Computed values

monoclinic Co<sub>2</sub>FeGe<sub>4</sub> in C2/m, biaxially strained by +0.8% in the (001) plane
functional: DFT-PBEsol
cell volume per atom: 14 A^3/atom

intermetallic V₈CrMo in C2/m, no. 12
functional: DFT-PBEsol
Debye temperature Θ<sub>D</sub> from the average sound velocity: 358.7 K